Computed values

crystal & space group & theory & remark & formation energy per atom [eV/atom] & experimental value \\
\hline
Zn$_{3}$SeTe$_{2}$ & P3m1, #156 & HSE06 & doubtful: it includes the strain energy of another functional's geometry & -0.7 & - \\
NaAlSe2 & C2/c & HSE06 & - & -1.2 & - \\
Na2TiCrSe4 & P2/m & r²SCAN+rVV10 & - & -1.2 & - \\
tetragonal silver thiogallate & - & MS-PBEl & doubtful: it includes the strain energy of another functional's geometry & -0.4 & formation enthalpy -302.8 kJ/mol, or -0.7846 eV/atom (298 K, EMF) \\
MgZnIn & P-62m, #189 & PET-OMAD-S (machine-learned potential) & - & -0.1 & - \\
Hf3SnC & Pm-3m & HSE06 & doubtful: it includes the strain energy of another functional's geometry & -0.5 & - \\
ZnAlPSe & R3m, #160 & PBEsol & - & -0.6 & - \\
Mg4ZnSe5 & R-3m & r²SCAN & - & -1.3 & - \\
ZnTiF$_{6}$ (zinc hexafluorotitanate) & P-1, #2 & MS1 & doubtful: it includes the strain energy of another functional's geometry & -3.0 & - \\
Mg5HgO6 & C2/m & r²SCAN & - & -2.4 & - \\
CsRb$_{2}$InI$_{6}$ & R3, #146 & PBEsol+SOC & doubtful: it includes the strain energy of another functional's geometry & -1.2 & - \\
Na$_{2}$YInI$_{6}$ & R3, #146 & r²SCAN+rVV10+SOC & - & -1.5 & - \\